DFT results

LDA gives Rb2BiIO6 (Fm-3m) (remark: without LO-TO splitting) a highest zone-center phonon of 623 cm⁻¹.
HSE06 gives K2VBr3F (Immm) (remark: not the ground state) a magnetic moment of 0.43 μB per atom.
r²SCAN predicts that rhombohedral Sb (+1.5% biaxial strain in the (10-10) plane) has a lowest optical phonon at the zone centre (negative if imaginary) of 110.0 cm⁻¹.
r²SCAN+SOC predicts that TiIrGeSi (P4mm) has a computed band gap of 0.00 eV.
LAK gives ScPdSi (P6_3/mmc) a volume of 16.9 Å³ per atom.
r²SCAN+SOC predicts that Cd3Zn2Se3STe (Cm) (remark: doubtful: it includes the strain energy of another functional's geometry) has an energy of mixing from Cd3Zn2Se4Te and Cd3Zn2S4Te in the Imm2 structure of -0.384 meV/atom.
HSE06 gives Hf2C (Fd-3m) a density of states within about 0.4 eV of the Fermi level of 0.286 states/eV per atom.
rev-vdW-DF2 gives SrCa5S2Se4 (C2/m) (remark: doubtful) an electron effective mass of 0.40 electron masses.